formula & space group & case & method & result \\
\hline
beta-gallium sesquioxide & No. 12 & Ca substitutional on Ga complexed with a F substitutional on O (CaGa–FO), charge +1, spin 1/2, on the O site with 3 Ga at a mean 1.91 Å and the Ga site with 6 O at a mean 2.00 Å, about C1 symmetry, nucleus: Ga with 6 O at 1.94 to 2.08 Å, 4.4 Å from the atom with the most spin & HSE06 & C_Q(⁶⁹Ga) 12.0 MHz; asymmetry parameter η 0.21; N↑ − N↓ in the atom's Voronoi cell 0.000 electrons; d-projected spin magnetization within the atom's PAW sphere 0.001 electrons \\
gallium mononitride & - & Mg substitutional on Ga complexed with a Mn substitutional on Ga (MgGa–MnGa), charge -1, spin 2, about Cs symmetry, nucleus: Ga with 4 N at 1.92 to 1.96 Å, 3.18 Å from the atom with the most spin, mean of 2 alike & r2SCAN on HSE06 geometries & C_Q(⁶⁹Ga) -6.74 MHz; N↑ − N↓ in the atom's Voronoi cell 0.016 electrons \\